First-principles data

lanthanum magnesium antimonide (LaMg3Sb3) [Pnma] was studied in HSEsol, where its atomic volume equals 28.2 Å^3/atom. Al2As2Fe2O9 [Pbam] was studied in r2SCAN+U, where its atomic volume equals 12.4 Å^3/atom. Within r2SCAN+U, magnesium tungsten oxide (Mg3WO6) [P21/c] is found to have an atomic volume of 9.9 Å^3/atom. Within r2SCAN+U, vanadium tungsten oxide (VWO4) [P2/c] is found to have an atomic volume of 11.2 Å^3/atom.